{"formula": "α-Al2O3", "sg": "#167", "case": "bismuth at the aluminum position, lowest-energy structure taken separately for each charge", "xc": "HSE06", "remark": "not checked against measurements", "relaxation volume in charge state 0 [Å^3]": 16.8, "formation energy sensitivity to equibiaxial tensile strain in the (001) plane for the defect with charge 0, ∂E_form/∂ε [meV/%]": -548, "strain derivative of the defect formation energy under uniaxial tension along [100], charge state 0 [meV/%]": -192}
{"formula": "wurtzite AlN", "sg": "P63mc", "case": "interstitial Cr, in the lowest form on its migration path", "xc": "HSE06", "remark": "not checked against measurements", "relaxation volume in charge state 0 [Å^3]": 7.8}
{"formula": "zinc-blende ZnS", "sg": "F-43m", "case": "interstitial H, in the lowest form on its migration path", "xc": "PBEsol", "remark": "not checked against measurements", "defect relaxation volume in charge state +1 at EF = E_VBM [Å^3]": 13.4, "relaxation volume ΔV_rel of the +1 charge state, Fermi energy at the conduction band edge [Å^3]": 22.2}
{"formula": "body-centered cubic molybdenum", "case": "Ir_Mo center", "xc": "PBEsol", "remark": "this method missed its lab check", "relaxation volume [Å^3]": -1.3, "slope of the defect formation energy versus biaxial strain in the (110) plane (tensile positive) [meV/%]": 25, "dE_f/dε (uniaxial stress ∥ [100], tensile ε > 0) [meV/%]": 11}
{"formula": "4H-silicon carbide", "sg": "P63mc", "case": "P_C-N_i complex, in its lowest form at each charge", "xc": "DD-r2SCAN", "remark": "the pair may not be bound; not checked against measurements", "defect relaxation volume in charge state +2 at EF = E_VBM [Å^3]": 18.2, "relaxation volume ΔV_rel of the +2 charge state, Fermi energy at the conduction band edge [Å^3]": 19.1, "gradient of formation energy against tensile biaxial strain, (001) plane, charge +2, p-type limit (EF at VBM) [meV/%]": -755, "lowest slope of formation energy vs. tensile strain among defect orientations, uniaxial stress along [100], charge +2, Fermi level at the valence band maximum [meV/%]": -360, "upper limit over orientations of the formation energy vs. tensile strain slope, uniaxial stress along [100], charge +2, Fermi energy at the valence band edge [meV/%]": -197}
{"formula": "ordered Hf0.5Zr0.5O2", "sg": "Pc", "case": "Al_Hf-C_O complex, an ordered alloy, in its lowest form at each charge", "xc": "r2SCAN", "remark": "the pair may not be bound; not checked against measurements", "defect relaxation volume in charge state -3 at EF = E_VBM [Å^3]": 7.7, "relaxation volume ΔV_rel of the -3 charge state, Fermi energy at the conduction band edge [Å^3]": 1.5, "gradient of formation energy against tensile biaxial strain, (001) plane, charge -3, p-type limit (EF at VBM) [meV/%]": -78, "dE^f/dε under [100] uniaxial tension, charge state -3, EF = EV [meV/%]": 38}
{"formula": "MoSi2", "sg": "I4/mmm", "case": "Ta on Si's site", "xc": "r2SCAN", "relaxation volume in a 225-site supercell [Å^3]": 9.0, "d_min(defect–Mo) [Å]": 2.64, "Q_Bader(Ta), defect atom [e]": 1.04}
{"formula": "Si2N2O", "sg": "Cmc21", "case": "F on O's site, in its lowest form at each charge", "xc": "HSE06", "remark": "not checked against measurements", "defect relaxation volume in charge state +1 at EF = E_VBM [Å^3]": -0.8, "relaxation volume ΔV_rel of the +1 charge state, Fermi energy at the conduction band edge [Å^3]": 8.5, "gradient of formation energy against tensile biaxial strain, (001) plane, charge +1, p-type limit (EF at VBM) [meV/%]": 29, "dE^f/dε under [100] uniaxial tension, charge state +1, EF = EV [meV/%]": 49}